DFT results

The Zn-Ni pair (Zn_Si–Ni_i) in silicon (Si) (charge -1, spin 1/2, about Cs symmetry, nucleus: Si with 4 Si at 2.36 Å, 5.88 Å from the atom with the most spin, mean of 2 alike) was studied in HSE06 hybrid DFT (remark: the isotropic part lacks core polarization), where its ²⁹Si HFC A_xx (principal value of smallest magnitude) equals -14.7 MHz, its ²⁹Si A-tensor principal component of second-largest magnitude equals -15.3 MHz and its silicon-29 hyperfine interaction along the principal axis of strongest coupling equals -21.4 MHz.